Task: estimate the LDA result for LaRuIrB2 (I-4m2).
Answer: volume 15 Å³ per atom

Q: What does DD-r2SCANH+SOC give for tetragonal Be2Cd3Te5 (I-4m2, tetragonal)?
A: The calculated band gap is 2.2 eV.

Task: estimate the r2SCAN+rVV10 result for orthorhombic BHf3N2 (Immm, orthorhombic).
Answer: density of states within about 0.2 eV of the Fermi level 0.206 states/eV per atom

Q: What does HSE06 give for SbFeO3 (Pm) (remark: not the ground state)?
A: The formation energy is -1.4 eV per atom.

Q: What does PBEsol give for hexagonal As2SiV3Zr3 (P-62m, hexagonal)?
A: The transverse speed of sound in a polycrystal is 3.615 km/s and the elastic Debye temperature is 474.2 K.

Q: What does MACE-MPA-0 (machine-learned potential) give for trigonal C2GeMo (P3m1, trigonal)?
A: The lowest optical phonon at the zone centre (negative if imaginary) is -139.5 cm⁻¹.

Task: estimate the vdW-DF-cx result for rhombohedral CoNi3Te8 (R-3, rhombohedral) (remark: doubtful: it includes the strain energy of another functional's geometry).
Answer: energy of mixing from NiTe2 and CoTe2 in the Pa-3 structure -1.691 meV/atom

Task: estimate the PET-OMAD-S (machine-learned potential) result for tetragonal AuCdCuSnTe4 (I-4, tetragonal).
Answer: volume 31 Å³ per atom